Simulation summary

crystal & symmetry & method & theoretical energy band gap [eV] & experiment \\
\hline
rock-salt LiBr & Fm-3m & DFT (PBE) & 5.04 & band gap 7.6 eV (NaCl structure) \\